Simulation summary

* fragmentation of gaseous RhBr(CO)2⁺ to Rh(CO)2⁺ and a neutral Br atom: ωB97M-V//ωB97X-D3(BJ) (remark: not checked against measurements; a ground state's spin is unsure) D(0 K) 1.71 eV
* gas-phase cleavage of LaBr2(NH2)⁺ into LaBr2 and NH2 with charge retention on NH2: ωB97M-V//ωB97X-D3(BJ) (remark: not checked against measurements) D(0 K) 6.76 eV
* the gas-phase dissociation FeCp(CO)⁻ → Fe(CO)⁻ + Cp: ωB97M-V//ωB97X-D3(BJ) (remark: not checked against measurements; spin-contaminated) D(0 K) 3.69 eV
* the gas-phase dissociation WO(OH)2⁺ → W(OH)2⁺ + O: ωB97M-V//ωB97X-D3(BJ) (remark: not checked against measurements) D(0 K) 6.63 eV
* dissociation of Co(CO)(NO)(PF3)⁺ into Co(NO)(PF3)⁺ and CO in the gas phase: ωB97M-V//ωB97X-D3(BJ) (remark: not checked against measurements; spin-contaminated) D(0 K) 1.17 eV
* the gas-phase dissociation SiMe2(SiMe3)⁺ → SiMe2 + SiMe3⁺: ωB97M-V//ωB97X-D3(BJ) (remark: not checked against measurements) D(0 K) 2.37 eV
* dissociation of FeCl2(CO)⁻ into FeCl(CO)⁻ and Cl in the gas phase: ωB97M-V//ωB97X-D3(BJ) (remark: not checked against measurements; spin-contaminated) D(0 K) 4.57 eV
* the gas-phase dissociation PbMe⁻ → Pb⁻ + CH3: ωB97M-V//ωB97X-D3(BJ) (remark: not checked against measurements) D(0 K) 1.78 eV
* the gas-phase dissociation TiF(NMe2)⁻ → Ti(NMe2) + F⁻: ωB97M-V//ωB97X-D3(BJ) (remark: not checked against measurements; a ground state's spin is unsure) D(0 K) 3.81 eV
* gas-phase dissociation C2HF5⁻ (much stretched) → CF3CHF⁻ + F, parent molecule: pentafluoroethane: ωB97M-V//ωB97X-D3(BJ) (remark: not checked against measurements; the ion is at best metastable) D(0 K) 2.70 eV
* gas-phase unimolecular decomposition of the MoHF cation to MoH + F⁺: ωB97M-V//ωB97X-D3(BJ) (remark: not checked against measurements) D(0 K) 14.07 eV
* elimination of a neutral Se atom from gaseous Se(NH2)⁻ to form NH2⁻: ωB97M-V//ωB97X-D3(BJ) (remark: not checked against measurements) D(0 K) 3.39 eV
* dissociation of gaseous ReO3(OH)⁻ into ReO3 and OH⁻: ωB97M-V//ωB97X-D3(BJ) (remark: not checked against measurements) D(0 K) 4.51 eV
* dissociation of gaseous Zr(OH)2⁻ into Zr(OH) and OH⁻: ωB97M-V//ωB97X-D3(BJ) (remark: not checked against measurements) D(0 K) 4.27 eV
* the gas-phase dissociation SiCl3(OMe)⁻ → SiCl3 + OCH3⁻: ωB97M-V//ωB97X-D3(BJ) (remark: not checked against measurements) D(0 K) 3.88 eV
* RuOCl3 + Cl⁺ dissociation channel of the isolated, rearranged RuOCl4⁺ ion: ωB97M-V//ωB97X-D3(BJ) (remark: not checked against measurements) D(0 K) 4.29 eV
* gas-phase dissociation SiH3(NEt2)⁺ → SiH2(NEt2) + H⁺: ωB97M-V//ωB97X-D3(BJ) (remark: not checked against measurements) D(0 K) 9.39 eV
* the gas-phase dissociation Ga(OH)2⁺ → Ga(OH)⁺ + OH: ωB97M-V//ωB97X-D3(BJ) (remark: not checked against measurements) D(0 K) 3.91 eV
* dissociation of Si(SiCl3)Cl2⁻ into Si(SiCl3)Cl⁻ and Cl in the gas phase: ωB97M-V//ωB97X-D3(BJ) (remark: not checked against measurements) D(0 K) 4.33 eV
* gas-phase dissociation of the weakly bound complex NHBr⁻ into NH and Br⁻: ωB97M-V//ωB97X-D3(BJ) (remark: not checked against measurements) D(0 K) 0.46 eV
* dissociation of CdBr⁻ into Cd and Br⁻ in the gas phase: ωB97M-V//ωB97X-D3(BJ) (remark: not checked against measurements) D(0 K) 0.61 eV
* YCl3(AsH3)⁻(g) → YCl2(AsH3)(g) + Cl⁻(g): ωB97M-V//ωB97X-D3(BJ) (remark: not checked against measurements) D(0 K) 3.11 eV
* gas-phase dissociation BMe2(NMe2)⁺ → BMe2 + NMe2⁺: ωB97M-V//ωB97X-D3(BJ) (remark: not checked against measurements; a ground state's spin is unsure; the ion is taken intact, though it has a lower isomer) D(0 K) 5.75 eV
* the gas-phase dissociation TiCl3I⁻ → TiCl2I + Cl⁻: ωB97M-V//ωB97X-D3(BJ) (remark: not checked against measurements; unsure, as CCSD(T) disagrees) D(0 K) 3.27 eV